DFT results

## tetragonal Pd-Au compound Pd5Au (space group P4/mmm, No. 123)
WC results
density of states N(E) averaged over approximately E_F ± 0.2 eV: 1.765 states/eV per atom

## monoclinic ordered InZrSe1.5S1.5 (space group Pm, No. 6)
LDA results
density of states N(E) averaged over approximately E_F ± 0.2 eV: 0.561 states/eV per atom

## BaMnAs (space group P4/nmm)
LDA results
density of states N(E) averaged over approximately E_F ± 0.2 eV: 0.705 states/eV per atom
spin polarisation in the vicinity of the Fermi level: -30.77 %
maximum site-projected spin moment: 1.810 Bohr magnetons

## Y2CoIr2Ni (space group C2/m)
r2SCAN results
density of states N(E) averaged over approximately E_F ± 0.2 eV: 0.864 states/eV per atom

## Mg6ZnAl (space group P4/mmm)
mBEEF results
density of states N(E) averaged over approximately E_F ± 0.2 eV: 0.372 states/eV per atom

## orthorhombic barium strontium iron oxide BaSr2FeO5 (space group Immm, No. 71), ferromagnetic
PBEsol results
density of states N(E) averaged over approximately E_F ± 0.2 eV: 0.419 states/eV per atom
spin polarisation in the vicinity of the Fermi level: -88.71 %

## tetragonal GaSi (space group I-4m2, No. 119)
revTPSS results
density of states N(E) averaged over approximately E_F ± 0.2 eV: 0.428 states/eV per atom

## monoclinic ClSV (space group C2/m, No. 12), -2.4% axial strain in the [010] direction
rev-vdW-DF2 results
remark: doubtful: the average over energy may be far from the value at the Fermi level itself, and can even change the other way
density of states N(E) averaged over approximately E_F ± 0.2 eV: 0.683 states/eV per atom

## monoclinic ordered TiSSe0.5Te0.5 (space group Cm, No. 8), at a pressure of 1 GPa
LDA results
density of states N(E) averaged over approximately E_F ± 0.2 eV: 0.327 states/eV per atom

## trigonal Cu-Ag-Au-In compound CuAg3Au3In3 (space group P3m1, No. 156)
r2SCAN results
density of states N(E) averaged over approximately E_F ± 0.2 eV: 0.330 states/eV per atom

## trigonal Nb2S4Se2W (space group P3m1, No. 156)
r2SCAN+D3(BJ) results
density of states N(E) averaged over approximately E_F ± 0.2 eV: 0.654 states/eV per atom

## tetragonal Fe-Mn-Pt-Ni compound FeMnPt4Ni4 (space group P4mm, No. 99)
HSE12s results
remark: not the ground state; doubtful: the cell isn't fully relaxed
density of states N(E) averaged over approximately E_F ± 0.2 eV: 0.247 states/eV per atom
spin polarisation in the vicinity of the Fermi level: -25.55 %
maximum site-projected spin moment: 4.465 Bohr magnetons